First-principles data

scalar-relativistic r2SCAN predicts that an isolated pair of neutral H and In atoms (lowest electronic state found, the interaction energy over the bare nuclei's repulsion) (remark: not checked against measurements) has a screening function at r = 0.25 Å of 0.229, a screening function at r = 0.3 Å of 0.187, a screening function at r = 0.35 Å of 0.152, a screening function at r = 0.4 Å of 0.122, a screening function at r = 0.45 Å of 0.0989 and a screening function at r = 0.5 Å of 0.0805.
HSE06 on r2SCAN geometries predicts that an In atom (bonded to 6 O at 2.13 to 2.28 Å) in amorphous In-Ga-Zn oxide (In:Ga:Zn = 3:1:2) (defect-free, quenched sample 7) (remark: such values missed their lab check, which had only other elements; a learned potential made the glass) has a ¹¹⁵In quadrupole coupling C_Q (eQV_zz/h) of 78 MHz.
ωB97M(2)//PBE0-D3(BJ) predicts that the gas-phase reaction CrO2Br2 → CrO2Br + Br has a bond dissociation enthalpy, ΔH_298 of 300.2 kJ mol⁻¹.
DD-r2SCAN predicts that Zn substituting for Si in sinoite (disilicon dinitride oxide) (net spin 3 μB at charge +1 and 2 μB at charge 0, in a metastable form at charge 0) (remark: the spin is unsure; such barriers missed their lab check, and real ones can be far lower) has an E_b (Marcus), hole capture, q = 0 of 0.04 eV.
DD-RSH-CAM gives Ti at an interstitial site in cubic aluminum phosphide (remark: a lower state may be missing; a charge may not be stable; a further charge may be stable; this method missed its lab check) a highest stable charge q of 3 e.
ωB97M-V//ωB97X-D3(BJ) predicts that I-atom loss on electron ionization of gaseous ScI2 (products: ScI⁺ + I + 2 e⁻) (remark: not checked against measurements) has a thermochemical onset at 0 K of 10.00 eV.
r²SCAN gives interstitial O in amorphous InGaZnO4 of low density (5.24 g/cm³) (at a site where it rests at charge 0 as a peroxide ion, with O bonded to In at 2.14 Å, In at 2.15 Å, and O bonded to Zn at 2.04 Å, In at 2.28 Å) (remark: a learned potential made the glass; not checked against measurements, and a related check on crystals missed; a single hole may be bound too weakly; one site in one model) a (0/−) CTL below the CBM of 0.79 eV and a (0/−) CTL above the VBM of 0.56 eV.
r2SCAN with HSE06 band edges predicts that C on O's site in cubic Y2O3 (Ia-3) (remark: a charge may not be stable; the host's gap may be too narrow) has a (3+/2+) CTL above the VBM of 2.42 eV and a (3+/2+) CTL below the CBM of 3.23 eV.
r2SCAN+rVV10 predicts that a bilayer of WSSe (S-W-Se from the bottom) on MoSSe (S-Mo-Se from the bottom) with its upper layer shifted 7/12 of the cell's long diagonal from AbA AbA stacking (sites lettered from the bottom, anions in capitals, strained to a common lattice, AbA BcB is at 1/3) (remark: not checked against measurements) has a relative energy with respect to AbA BcB stacking of 11.73 meV per unit cell, an interlayer gap Δz between the interfacial atomic planes of 3.273 Å and an electrostatic potential step Δφ across the slab (vacuum above minus below) of 1446.4 mV.
PBE0-D3(BJ) gives the gas-phase reaction SeH(OH) → SeH + OH (remark: not checked against measurements) a bond dissociation enthalpy, ΔH_298 of 252.3 kJ mol⁻¹ and an entropy of reaction, ΔS_rxn (T = 298 K, P = 1 bar) of 126 J/(mol K).
r2SCAN-D4//ωB97X-D3(BJ) predicts that gaseous SiCl2I2 (name: dichlorodiiodosilane) has an AIE of 9.26 eV.
r2SCAN+rVV10 gives the reaction Si-N + H2S → Si-SH + H-N of one molecule with one Si-N bond in hydrogenated silicon nitride glass (SiN:H, H atomic fraction 20%) represented by Si44N62H26 (at one 1.75 Å bond picked as typical, with the attacked Si bonded to 4 N, and the leaving N to 3 Si at angles of 112° and 124° to the bond, at the transition state) (remark: the glass is a bond-switching model; other bonds change too; the attacked bond doesn't fully break) an imaginary frequency ω_i of the unstable mode in an otherwise rigid glass of 1100 cm^-1, a leaving-group distance d(Si–N_lg) at the attacked Si of 1.84 Å, a distance between the attacked Si and the S of the molecule of 2.69 Å, a S–H distance (S from the molecule, H the transferred atom) of 1.66 Å and a leaving N–transferred H separation of 1.32 Å.
HSE predicts that a vacancy of Si next to interstitial H in diamond cubic Si (Fd-3m) (charge -1, spin 1, about C3v symmetry, nucleus: H with 1 Si at 1.48 Å, part of the defect, 2.72 Å from the atom with the most spin) (remark: the ground state is unsure) has a ¹H principal hyperfine coupling constant (smallest in magnitude) of -0.47 MHz, a ¹H hyperfine parameter A_2 (principal values ordered by magnitude) of -1.79 MHz and a ¹H HFC A_zz (principal value of largest magnitude) of -1.79 MHz.
binary-encounter-Bethe (BEB) theory on Hartree-Fock orbitals with an ωB97M-V threshold gives gaseous IrBr2 (name: iridium dibromide) (remark: not checked against measurements; Hartree-Fock's electronic state may differ from DFT's) a maximum total ionisation cross section by electron impact of 12.4 Å² and an electron energy at the ionization cross section maximum of 66 eV.
B3LYP-D4/C-PCM predicts that the first transition state in the aqueous cleavage of the B-O bond of [B(OH)2F-OSiH3]⁻ (a cluster model of borosilicate glass) by acid hydrolysis with H3O⁺ (3 further explicit waters, etchant at 1 mol/L, dissociative path; at this point: B-O breaks) has a distance between the central B and the leaving O of 1.963 Å and an imaginary frequency (absolute value) of 226 cm^-1.
RPBE//r2SCAN+rVV10 predicts that H-covered Ir(111) at a coverage of 3.9 H atoms/nm², starting from the clean surface (0.76 nm² cell) (remark: r2SCAN+rVV10 missed its lab check on level shifts) has a Φ of 5.29 eV and a change in surface work function compared with the surface before modification of -0.06 eV.
ωB97M-V//ωB97X-D3(BJ) gives the reactant complex for gas-phase oxidative addition of H2O to NiCl2 to give NiH(OH)Cl2 (triplet) (remark: not checked against measurements) a ΔH_298 with respect to the isolated reactants of -82.5 kJ mol⁻¹.
HSE06 ΔSCF on r2SCAN geometries predicts that Mg on Ga's site next to interstitial Ga in β-Ga2O3 (C2/m) (charge +2, on the Ga site with 4 O at 1.84 to 1.87 Å and the Ga site with 6 O at 1.94 to 2.07 Å, atom: O with 3 Ga at 1.88 to 2.03 Å and 1 Mg at 1.98 Å, 2.0 Å from the defect) (remark: such values missed their lab check) has an O 1s core-level shift relative to the same site in the perfect crystal of 0.75 eV and an O 1s BE shift referenced to the mean over O sites in the pristine host of 0.85 eV.
transition-state theory on PBEsol with r2SCAN+rVV10's prefactor predicts that a single molybdenum adatom on Ta(110) whose surface layer is a quarter Au (remark: not checked against measurements; the added element's arrangement is assumed) has a single-path hopping rate in the most favorable direction at 25 °C of 1.2e-09 s⁻¹, a single-path hopping rate in the most favorable direction at 100 °C of 2.9e-05 s⁻¹, a single-path hopping rate in the most favorable direction at 250 °C of 2.7 s⁻¹ and a single-path hopping rate in the most favorable direction at 400 °C of 1500 s⁻¹.
optB88-vdW//rev-vdW-DF2 gives the reaction Ru(EtCp)(dmpd)* → Ru(dmpd)* + (EtCp)* on Ru(0001) (dmpd: 2,4-dimethylpentadienyl) (remark: this method puts whole depositions too far uphill; an adsorbed state has a lower form, perhaps behind a barrier) a ΔE of reaction with adsorbates at infinite separation of -2.29 eV.
r²SCAN predicts that glide on (111) with slip vector 1/2[1-10] in indium phosphide (F-43m, #216) (in the shuffle set) (remark: not checked against measurements) has an unstable SFE with out-of-plane relaxation only of 1016 mJ/m², a fractional slip displacement at the energy maximum, relaxed only along the plane normal of 0.5 and a τ_max (relaxed only along the normal) of 8.16 GPa.
transition-state theory on rev-vdW-DF2//r2SCAN+rVV10 predicts that the reaction O-H* + HfCl4 → O-HfCl3* + HCl at a full inhibitor layer of (dimethylamino)trimethylsilane (bound by SiMe3(NMe2) + H* → SiC3H9* + C2H7N; 2.0 per nm²) on beta-Si3N4 (0001) with 6.0 OH and 6.0 NH groups per nm² (1.50 nm² cell, gas at 10 Pa) (remark: not checked against measurements; from a constrained structure, not a true saddle; the slab has a lower form; with estimated vibrations) has a k_B T² d ln k/dT for the reaction from the adsorbed state at 250 °C of 1.29 eV, a log10 of the rate constant from the adsorbed state in s⁻¹ at 250 °C of -0.9 and a log10 of the reactive sticking probability at 250 °C of -16.0.
r²SCAN gives the Si-Cl complex formed by replacing two Cu atoms with one Si and one Cl in copper (Fm-3m, #225) (108-site supercell, 3.09 Å apart, on lattice sites 2.53 Å apart, sharing no host neighbours) (remark: this method missed its lab check on indium's pairs in Cu and Ag) a pair binding energy (positive when binding is favorable) of -0.054 eV.
transition-state theory on r2SCAN+rVV10 predicts that the reaction Si-O + H2O → Si-OH + H-O of one molecule with one Si-O bond in non-crystalline Si4O5N2 (at one 1.62 Å bond picked as typical, with the attacked Si bonded to 4 O, and the leaving O to 2 Si at an angle of 128° to the bond) (remark: not checked against measurements; a learned potential made the glass; may be several orders of magnitude too high; the highest of 2 saddles; no tunnelling or back reaction) has a common logarithm of the rate constant in s⁻¹ at T = 25 °C, given a molecule neighboring the bond of -21.7 and a log10 of the number of reactions per bond per second at 25 °C when equilibrated with the gas at 1 bar of -22.2.
RPBE//rev-vdW-DF2 predicts that *CH2CN + *O → *CHCN + *OH on W(110) (remark: not checked against measurements) has a ΔE of reaction with adsorbates at infinite separation of 1.16 eV.
r²SCAN gives an O atom (bonded to 1 In and 2 Ga; 2.89 Å from the defect) at interstitial H (charge -1; as H on metal; nearest metals In at 1.7 Å, In at 2.0 Å, Ga at 3.2 Å, Ga at 3.5 Å and In at 3.5 Å) in amorphous oxide of In and Ga in the atomic ratio 1:1 (remark: not checked against measurements; a learned potential made the glass; usually not the lowest form at this charge; includes a lasting rearrangement of the glass; without the cell's charged background, about 0.2 eV higher per unit of positive charge; with the core hole its sign may differ) an initial-state oxygen 1s core-electron binding energy minus its mean value in the film without defects of 0.23 eV and an initial-state ΔBE(O 1s) vs. the same atom without the defect of -0.05 eV.
ωB97M-V//r2SCAN+rVV10 predicts that the reaction C11H19O2* + H* → Hthd at a full inhibitor layer of 2,2,6,6-tetramethyl-3,5-heptanedione (enol) (bound by Hthd + OH* → C11H19O2* + H2O; 1.7 per nm²) on amorphous HfO2 surface with an OH density of 6.7 nm⁻² (1.19 nm² cell) (remark: r2SCAN+rVV10 missed its lab check on layers' densities and losses; one patch of a glass that a learned potential made) has a kinetic barrier of 1.30 eV, a reaction energy to the adsorbed products of 1.03 eV, an energy of reaction to the separated products of 2.22 eV and a reaction energy for desorption of the gaseous product of 1.19 eV.
r²SCAN gives a Zn atom (bonded to 4 O; 3.76 Å from the defect) at an O vacancy holding one H (charge +1; as H on metal; the missing O was bonded to 1 In, 1 Ga and 2 Zn; nearest metals Ga at 1.9 Å, Zn at 2.0 Å, Zn at 2.4 Å, In at 2.8 Å and Zn at 3.6 Å) in amorphous multicomponent oxide with In, Ga and Zn cations in a mole ratio of 1:3:6 (remark: not checked against measurements; a learned potential made the glass; without the cell's charged background, about 0.2 eV higher per unit of positive charge; with the core hole its sign may differ) an initial-state zinc 1s core-electron binding energy minus its mean value in the film without defects of 0.18 eV and an initial-state ΔBE(Zn 1s) vs. the same atom without the defect of 0.04 eV.
HSE06 ΔSCF on r2SCAN+rVV10 geometries predicts that a Si atom (in Cl3H2HfO3Si; bonded to 3 O, and to O of the surface) of the adsorbed product of the step Si-O-H* + HfCl4 → Si-O-HfCl3* + HCl (earlier: SiCl4 binds at O-H and loses Cl as HCl, then H2O replaces the grafted group's Cl with OH, releasing HCl (three times)) on α-cristobalite SiO2(101) with 4.9 single silanols per nm² (coverage 0.61 per nm²) (remark: not checked against measurements; the product may have lower forms) has a ΔBE(Si 2p3/2) vs. gas-phase SiCl4 (reference Si bonded to 4 Cl) of -1.97 eV.
RPBE gives pseudomorphic Ti on Pt(110) (remark: the same calculation in r2SCAN+rVV10 missed its lab check on wetting) a ΔE per atom for adding monolayer 1 from unstrained bulk metal (< 0 for wetting) of -1.75 eV, a ΔE_f (ML 2) per atom vs. unstrained bulk metal of 0.47 eV, a change in surface energy on adding the first monolayer, relative to the bulk metal of -2.48 J/m2 and a per-atom atomization energy of the first adsorbed monolayer, to free atoms and the bare substrate of 6.56 eV.
r2SCAN with HSE06 band edges gives Pt at an interstitial site in diamond-cubic germanium (remark: a lower state may be missing; a further charge may be stable; this method missed its lab check) an only stable charge state q of 0.00 e.
optB88-vdW//rev-vdW-DF2 gives CH3CH2CH3(a) → CH3CHCH3(a) + H(a) on the Si-terminated (112) face of the tetragonal polymorph of WSi2 (remark: not checked against measurements) a ΔE of reaction with adsorbates at infinite separation of -0.86 eV.